First-principles data

With ωB97M-V//ωB97X-D3(BJ), we obtain for the gas-phase dissociative electron attachment e⁻ + RuCp(allyl)(CO) → RuCp(CO)⁻ + allyl (remark: not checked against measurements) a thermochemical threshold at 0 K of 2.47 eV. Calculations on the gas-phase dissociative ionization e⁻ + InCl(NMe2) → InCl + NMe2⁺ + 2 e⁻ with r2SCAN-D4//ωB97X-D3(BJ) (remark: not checked against measurements; a ground state's spin is unsure; the ion is taken intact, though it has a lower isomer) yield a thermochemical threshold at 0 K of 9.14 eV. Calculations on the gas-phase EI fragmentation CoF3 + e⁻ → [CoF2]⁺ + F + 2e⁻ with ωB97M-V//ωB97X-D3(BJ) (remark: not checked against measurements) yield a thermochemical threshold at 0 K of 14.16 eV. With PBE0-D3(BJ)//ωB97X-D3(BJ), we obtain for the reaction SiH(OH)2(g) + e⁻ → Si(OH)2(g) + H⁻(g) (remark: not checked against measurements) a thermochemical threshold at 0 K of 1.21 eV. With B2GP-PLYP-D3(BJ)//ωB97X-D3(BJ), we obtain for the gas-phase dissociative electron attachment e⁻ + Ru(EtCp)Et(CO) → RuEt(CO)⁻ + EtCp (remark: not checked against measurements; a ground state's spin is unsure) a thermochemical threshold at 0 K of 3.17 eV. Calculations on the gas-phase dissociative ionization e⁻ + IrCp(CNMe) → IrCp⁺ + CNMe + 2 e⁻ (CNMe: methyl isocyanide) with PBE0-D3(BJ)//ωB97X-D3(BJ) (remark: not checked against measurements; a ground state's spin is unsure) yield a thermochemical threshold at 0 K of 9.54 eV. Calculations on electron-impact ion-pair formation from gas-phase NbFCl2 giving NbCl2⁺ and F⁻ with ωB97M-V//ωB97X-D3(BJ) (remark: not checked against measurements) yield a thermochemical threshold at 0 K of 10.56 eV. With ωB97M-V//ωB97X-D3(BJ), we obtain for MoCl4⁻ formation through loss of neutral NH2 in DEA to gaseous MoCl4(NH2) (remark: not checked against measurements) a thermochemical threshold at 0 K of -0.88 eV. Calculations on the gas-phase electron-impact dissociative ionization SiH2(CO) + e⁻ → H⁺ + SiH(CO) + 2e⁻ with PBE0-D3(BJ)//ωB97X-D3(BJ) (remark: not checked against measurements) yield a thermochemical threshold at 0 K of 16.47 eV. With r2SCAN-D4//ωB97X-D3(BJ), we obtain for OsBr2⁻ formation by electron attachment to gas-phase OsBr3 with loss of a neutral bromine atom (remark: not checked against measurements) a thermochemical threshold at 0 K of 0.19 eV. Calculations on the gas-phase electron-impact dissociative ionization RuH2(PF3)4 + e⁻ → H⁺ + RuH(PF3)4 + 2e⁻ with ωB97M-V//ωB97X-D3(BJ) (remark: not checked against measurements) yield a thermochemical threshold at 0 K of 16.71 eV. With CCSD(T)//ωB97X-D3(BJ), we obtain for the gas-phase dissociative electron attachment e⁻ + AlMe2(nBu) → AlMe(nBu) + CH3⁻ (remark: not checked against measurements) a thermochemical threshold at 0 K of 3.50 eV. With B2GP-PLYP-D3(BJ)//ωB97X-D3(BJ), we obtain for the gas-phase dissociative electron attachment e⁻ + HfCpCl → HfCl⁻ + Cp (remark: not checked against measurements; a ground state's spin is unsure) a thermochemical threshold at 0 K of 4.40 eV. Calculations on the gas-phase ion-pair formation e⁻ + SbI2 → SbI⁺ + I⁻ + e⁻ with CCSD(T)//ωB97X-D3(BJ) (remark: not checked against measurements) yield a thermochemical threshold at 0 K of 6.95 eV. Calculations on dissociative electron attachment to gas-phase ScS yielding S⁻ and Sc with ωB97M-V//ωB97X-D3(BJ) (remark: not checked against measurements) yield a thermochemical threshold at 0 K of 2.44 eV. With CCSD(T)//ωB97X-D3(BJ), we obtain for the gas-phase dissociative electron attachment e⁻ + pyrazole → C3H3N2⁻ (SMILES C1=C[N]N=C1) + H (remark: not checked against measurements) a thermochemical threshold at 0 K of 1.69 eV. Calculations on the gas-phase dissociative ionization e⁻ + Si(vinyl)F3 → Si(vinyl)F2⁺ + F + 2 e⁻ with PBE0-D3(BJ)//ωB97X-D3(BJ) (remark: not checked against measurements) yield a thermochemical threshold at 0 K of 14.26 eV. Calculations on dissociative ionization of gaseous S(OH) to S + OH⁺ + 2 e⁻ by electron impact with CCSD(T)//ωB97X-D3(BJ) (remark: not checked against measurements) yield a thermochemical threshold at 0 K of 16.12 eV. With CCSD(T)//ωB97X-D3(BJ), we obtain for CH3CO⁻ formation through loss of neutral OH in DEA to gaseous AcOH (parent molecule: acetic acid) (remark: not checked against measurements) a thermochemical threshold at 0 K of 4.20 eV. Calculations on the gas-phase ion-pair formation e⁻ + SnMe(NMe2)2 → SnMe(NMe2)⁺ + NMe2⁻ + e⁻ with ωB97M-V//ωB97X-D3(BJ) (remark: not checked against measurements) yield a thermochemical threshold at 0 K of 8.04 eV. With r2SCAN-D4//ωB97X-D3(BJ), we obtain for the gas-phase dissociative electron attachment e⁻ + Pd(allyl)H → Pd(allyl)⁻ (rearranged) + H (remark: not checked against measurements) a thermochemical threshold at 0 K of 1.88 eV. With ωB97M-V//ωB97X-D3(BJ), we obtain for ZnCl⁻ formation through loss of neutral OCH2CF3 in DEA to gaseous ZnCl(OCH2CF3) (remark: not checked against measurements) a thermochemical threshold at 0 K of 1.56 eV. With B2GP-PLYP-D3(BJ)//ωB97X-D3(BJ), we obtain for the gas-phase dissociative ionization e⁻ + Rh(hfac)(C2H4) → Rh(hfac) + C2H4⁺ + 2 e⁻ (hfac: hexafluoroacetylacetonato) (remark: not checked against measurements; a ground state's spin is unsure) a thermochemical threshold at 0 K of 12.19 eV. With PBE0-D3(BJ)//ωB97X-D3(BJ), we obtain for the electron-impact fragmentation of HfF3(OH) gas into the positive ion HfF3⁺ and the negative ion OH⁻ (remark: not checked against measurements) a thermochemical threshold at 0 K of 12.09 eV.